{"formula": "AlGa2Fe6(1 0 0) surface", "sg": "#12", "case": "film 3.9 angstroms in thickness", "xc": "GGA-PBEsol", "largest spin moment on one atom [μB]": 2.892}
{"formula": "Eu2PBr(10-10) surface", "sg": "#166", "case": "film 6.1 angstroms in thickness", "xc": "HSE", "largest spin moment on one atom [μB]": 6.931}
{"formula": "MnY2Se4", "sg": "#141", "xc": "mBEEF", "largest spin moment on one atom [μB]": 4.473}
{"formula": "CrNaCs2F6(1 1 0) surface", "sg": "#225", "case": "film 6.1 angstroms in thickness", "xc": "LDA+U", "largest spin moment on one atom [μB]": 2.817}
{"formula": "AlMnTlF6", "sg": "#149", "xc": "vdW-DF2", "largest spin moment on one atom [μB]": 4.546}
{"formula": "Na2K3I5", "sg": "#71", "case": "substitutional sulfur impurity at the iodine site (SI) (next to 4 K and 2 Na), 1-in-15 replacement", "xc": "HSE", "remark": "doubtful: two programs disagree under PBEsol", "largest spin moment on one atom [μB]": 0.819}
{"formula": "rorisite (CaFCl)", "sg": "#129", "case": "substitutional selenium impurity at the chlorine site (SeCl), doped at 1 in 8, biaxially strained by +1.2% in the (001) plane", "xc": "GGA-PBEsol", "remark": "doubtful", "largest spin moment on one atom [μB]": 0.578}
{"formula": "Cr2TeO6", "case": "(001) slab, film thickness ~9 Å", "xc": "rMGGAC", "largest spin moment on one atom [μB]": 2.878}
{"formula": "dipotassium hexabromoosmate(1 1 0) surface", "sg": "#12", "case": "film 11.7 angstroms in thickness", "xc": "HSE", "largest spin moment on one atom [μB]": 1.474}
{"formula": "LaYMo2O8", "sg": "I-4m2", "xc": "MS0", "largest spin moment on one atom [μB]": 0.736}
{"formula": "Ni2P2O7", "sg": "C2/m", "case": "(110) surface, 5.0 Å film", "xc": "GGA-PBEsol", "remark": "not the ground state", "largest spin moment on one atom [μB]": 1.562}
{"formula": "CdVI4", "sg": "#12", "case": "2D sheet, 2-layer", "xc": "v2-sregTM", "largest spin moment on one atom [μB]": 2.592}
{"formula": "NiO2F(1 1 0) surface", "sg": "#20", "case": "film 4.0 angstroms in thickness", "xc": "HSE", "largest spin moment on one atom [μB]": 1.596}
{"formula": "Ba4MgCuGe4O14", "sg": "P-4", "xc": "vdW-DF2", "largest spin moment on one atom [μB]": 0.613}
{"formula": "YCr4Cu3O12", "sg": "Im-3", "xc": "HSE", "remark": "doubtful", "largest spin moment on one atom [μB]": 2.281}
{"formula": "Cd2UO5", "sg": "#15", "case": "neutral uranium self-interstitial (U_i), 32-atom supercell", "xc": "GGA-PBEsol", "remark": "doubtful", "largest spin moment on one atom [μB]": 1.178}
{"formula": "Ti3Cu2O8", "sg": "#12", "xc": "EV93", "remark": "not the ground state", "largest spin moment on one atom [μB]": 0.613}
{"formula": "CrZnScO4", "sg": "#74", "xc": "r²SCAN", "largest spin moment on one atom [μB]": 2.544}
{"formula": "MnSrTeO6(11-20) surface", "sg": "#149", "case": "film 5.1 angstroms in thickness", "xc": "BEEF-vdW", "largest spin moment on one atom [μB]": 2.539}
{"formula": "SrNi2F6", "sg": "P-31m", "xc": "WC", "largest spin moment on one atom [μB]": 1.681}
{"formula": "MnB2SnO6", "sg": "#148", "xc": "DFT-LDA", "largest spin moment on one atom [μB]": 4.458}
{"formula": "Ga2GeO5", "sg": "#58", "case": "substitutional niobium impurity at the germanium site (NbGe), 1-in-4 replacement", "xc": "GGA-PBEsol", "remark": "doubtful: differences from other cells or methods may come from unequal k-meshes, smearings or other settings", "largest spin moment on one atom [μB]": 0.073}
{"formula": "CuSO4", "sg": "P-42c", "case": "(101) surface, 7.9 Å film", "xc": "r²SCAN", "largest spin moment on one atom [μB]": 0.632}
{"formula": "NiIrO4(0 0 1) surface", "sg": "#13", "case": "film 5.0 angstroms in thickness", "xc": "HSE", "largest spin moment on one atom [μB]": 1.598}
{"formula": "Hf4Se", "case": "(100) slab, around 8 angstroms thick, outermost hafnium swapped out for titanium", "xc": "HSE12s", "largest spin moment on one atom [μB]": 1.424}
{"formula": "Pd3MnMg2(10-10) surface", "sg": "#164", "case": "film 3.8 angstroms in thickness", "xc": "HSE", "remark": "not the ground state; doubtful: the result may have an error that comes from the set-up or the analysis", "largest spin moment on one atom [μB]": 4.476}
{"formula": "NiCa6As2", "sg": "#189", "case": "neutral vacant calcium site (VCa) (11-fold site), 27-atom supercell", "xc": "r²SCAN", "largest spin moment on one atom [μB]": 0.230}
{"formula": "indium orthoniobate", "sg": "#13", "case": "substitutional silver impurity at the indium site (AgIn), 25% Ag doping", "xc": "r²SCAN", "largest spin moment on one atom [μB]": 0.785}
{"formula": "VMgO3(1 1 0) surface", "sg": "#63", "case": "film 14.0 angstroms in thickness", "xc": "DFT-LDA", "largest spin moment on one atom [μB]": 0.958}
{"formula": "FeSrO2Cl", "sg": "#12", "xc": "HSE", "remark": "not the ground state", "largest spin moment on one atom [μB]": 4.039}
{"formula": "Fe5Co3Pd2", "sg": "P4/mmm", "case": "(101) surface, 5.4 Å film", "xc": "HSE", "remark": "doubtful: the result may have an error that comes from the set-up or the analysis", "largest spin moment on one atom [μB]": 3.475}
{"formula": "FeLiO3", "sg": "#1", "xc": "vdW-DF-cx", "remark": "not the ground state", "largest spin moment on one atom [μB]": 2.233}